PbCd4Te5 (100) surface (Imm2, No. 44), 4.6 Å thick layer | PBEsol | γ_surf 0.2 J/m2
LaNiCuGa (R3m, No. 160), Au substituting for Ni (Au_Ni), 1/8 substitution | HSE06 | average DOS within approximately ±0.4 eV of the Fermi level 0.527 states/eV per atom
TiWO3 (C2/m, No. 12) | PBEsol+DMFT | theoretical band-gap energy 0.0 eV
La3Ga3Al8 (Immm, No. 71), Pb substituting for Ga (Pb_Ga) (12-fold site), 1/9 substitution | r2SCAN | unit-cell edge length a 4.495 Å | unit-cell edge length b 10.23 Å | lattice constant c 12.99 Å | ⟨dNN⟩ (dopant site, 12-fold coordination) 3.222 Å | relative change in mean atomic volume 1.544 %
YCu2As2 (11-20) surface (P-3m1, No. 164), 6.0 Å thick layer | r2SCAN | mean nearest-neighbour distance 2.477 Å | film thickness (nucleus to nucleus) 4.296 Å | minimum interatomic distance 2.356 Å
Au6CuAl2 (010) surface (Fmmm, No. 69), 11.2 Å thick layer | PBEsol | average DOS within approximately ±0.2 eV of the Fermi level 0.293 states/eV per atom
Cu2HgSiSe2Te2 (Fmm2, No. 42), neutral Si vacancy (V_Si), supercell of 32 atoms | r2SCAN | mean radial shift ⟨Δr⟩ of the defect's first neighbours (negative if inward) -0.077 Å | maximum atomic displacement in the host lattice 0.453 Å
La4Ag3Sn (100) surface (I4/mmm, No. 139), 5.4 Å thick layer | HSE06 | theoretical band-gap energy 0.0 eV
TiCo2Al, (100) film, about 9 Å thick (on the ordered crystal's own axes), with Ga for the outermost Al | r2SCAN (remark: doubtful) | spin polarisation near the Fermi level -34.32 % | maximum local spin moment 1.403 Bohr magnetons
CsK2Br3 (Immm, No. 71) | PET-OMat-S (machine-learned potential) | enthalpy of formation -1.9 eV per atom
AgMn2AsTe4 (I-42m, No. 121) | PBEsol (remark: not the ground state) | ρ 5.448 g/cc | mean nearest-neighbour distance 2.687 Å | unit-cell edge length a 6.321 Å | lattice constant c 12.25 Å | average distance d_avg from Mn to the 4 nearest atoms 2.664 Å
Mg2La2Sb2N (I4/mmm, No. 139) | PBEsol | average DOS within approximately ±0.4 eV of the Fermi level 0.363 states/eV per atom
niobium disulfide (P-6m2, No. 187), free-standing 2D crystal, 3-layer | vdW-DF-C09 | average DOS within approximately ±0.2 eV of the Fermi level 0.875 states/eV per atom
LaPdIn (P-62m), (10-10) surface, 6.6 Å film | r2SCAN | mean nearest-neighbour distance 2.889 Å | film thickness (nucleus to nucleus) 5.118 Å | minimum interatomic distance 2.774 Å
Ca5Bi3O12 (P-62m, No. 189), neutral interstitial Bi (Bi_i), supercell of 40 atoms | r2SCAN-L | average DOS within approximately ±0.4 eV of the Fermi level 0.160 states/eV per atom
SnSb4Te7 (P-3m1), Ge substituting for Sb (site 1 of 2), 1 in 12 | rVV10 (remark: doubtful) | substitutional energy 0.1 eV